First-principles data

MACE-MPA-0+D3(BJ) (machine-learned potential) predicts that monoclinic CdMg<sub>2</sub>O<sub>6</sub>Zn<sub>3</sub> (space group Cm, no. 8) (remark: without LO-TO splitting) has a highest optical phonon frequency at Γ of 567 1/cm.
r2SCAN+rVV10 predicts that monoclinic HfPtS<sub>2</sub>Se<sub>2</sub> (space group P2/m, no. 10) (remark: doubtful: it includes the strain energy of another functional's geometry) has a heat of formation of -1.03 eV/atom.
PET-OMat-S (machine-learned potential) gives cubic Mn<sub>3</sub>Ni (space group Pm-3m, no. 221) an atomic volume of 11.3 A^3/atom.
PBE+U predicts that triclinic Ag<sub>2</sub>F<sub>6</sub>NaNi (space group P1, no. 1) has a magnetization M of 0.30 μB per atom.
MACE-MPA-0 (machine-learned potential) gives monoclinic CoNiPt<sub>2</sub>Si<sub>4</sub> (space group Pm, no. 6) (remark: without LO-TO splitting) a highest optical phonon frequency at Γ of 418 1/cm.
PBE predicts that orthorhombic Mg<sub>3</sub>Se<sub>4</sub>Zn (space group Cmmm, no. 65) has an atomic volume of 20.5 A^3/atom.
PBE+U predicts that monoclinic O<sub>10</sub>TlV<sub>4</sub> (space group C2/m, no. 12) has a heat of formation of -2.22 eV/atom.
PBEsol predicts that rhombohedral KLaTe<sub>2</sub> (space group R-3m, no. 166) (uniaxial [1-100] strain of -1%) (remark: without LO-TO splitting) has a highest optical phonon frequency at Γ of 148 1/cm.
PBE gives α-zinc phosphide (under uniaxial strain of -3% in the [110] direction, other dimensions fixed) (remark: doubtful: the gap is so narrow that the bands may be inverted) a hole effective mass (harmonic mean over directions) of 0.192 mₑ.
LDA gives trigonal Ag<sub>2</sub>In<sub>2</sub>S<sub>5</sub>Zn (space group P3m1, no. 156) a DOS within ~0.4 eV of E<sub>F</sub> of 0.310 states/eV per atom.
SCAN gives orthorhombic MoSi<sub>2</sub>Zr (space group Pmm2, no. 25) a heat of formation of -0.31 eV/atom.
Tersoff (force field) gives orthorhombic GeSi<sub>3</sub> (space group Fmm2, no. 42) (uniaxial [001] strain of -1.5%) a lowest zone-center optical phonon frequency (negative if imaginary) of 206.2 1/cm.
PBEsol gives Li4SrSe2I2 (space group P4/mmm) (+4.5% shear strain between [001] and [100]) an average nearest-neighbor distance ⟨d<sub>NN</sub>⟩ of 2.675 angstrom, a smallest first-neighbour distance of selenium of 2.472 angstrom and a longest center-to-vertex distance in the Se coordination polyhedron of 2.477 angstrom.
LDA (VWN) predicts that orthorhombic AuCoMn<sub>2</sub>O<sub>4</sub> (space group Pmmm, no. 47) has a DOS within ~0.2 eV of E<sub>F</sub> of 0.413 states/eV per atom, a spin polarisation near the Fermi level of 26.16 % and a largest atomic spin magnetic moment of 3.958 Bohr magnetons.
PBEsol gives InTiF4 (space group P-43m) a largest atomic spin magnetic moment of 0.641 Bohr magnetons.
MACE-MPA-0 (machine-learned potential) gives rhombohedral Al<sub>2</sub>BaHfO<sub>6</sub> (space group R32, no. 155) an atomic volume of 11.2 A^3/atom.
Stillinger-Weber (force field) gives rhombohedral Se<sub>7</sub>TeZn<sub>8</sub> (space group R3m, no. 160) a B<sub>0</sub> of 71 GPa.
PBEsol predicts that MgZr2O5 (space group Cmcm) (+0.75% biaxial strain in the (001) plane) has a m<sub>e</sub>* of 1.56 mₑ.
PBE gives PbSiGe2 (space group P3m1) (+1.5% biaxial strain in the (0001) plane) (remark: doubtful) an average Fermi velocity of 3.373 10⁵ m/s.
PBEsol gives rhombohedral CHf<sub>2</sub>N<sub>3</sub>Zr<sub>2</sub> (space group R-3m, no. 166) an atomic volume of 11.8 A^3/atom.
PET-OMAD-S+D3(BJ) (machine-learned potential) gives rhombohedral GaIn<sub>2</sub>N<sub>5</sub>Sc<sub>2</sub> (space group R3m, no. 160) an elastic modulus C<sub>44</sub> of 90.80 GPa, a Hill-averaged Poisson ratio of 0.285, a longitudinal sound speed in the polycrystalline material of 7.028 km s⁻¹, a speed of sound (shear waves, polycrystal) of 3.853 km s⁻¹ and a Debye temperature derived from elastic moduli of 573.3 K.
PBEsol predicts that monoclinic AlAsGaSb (space group Cm, no. 8) has a heat of formation of -0.20 eV/atom.
LDA gives wurtzite AlP (space group P63mc) (-3.6% biaxial strain in the (11-20) plane, other dimensions held) a lowest zone-center optical phonon frequency (negative if imaginary) of 79.75 1/cm.
PBE predicts that tetragonal AlGa<sub>2</sub>P<sub>3</sub> (space group I-4m2, no. 119) (-2.4% (001) biaxial strain, out-of-plane dimension fixed) has a lowest zone-center optical phonon frequency (negative if imaginary) of 93.96 1/cm.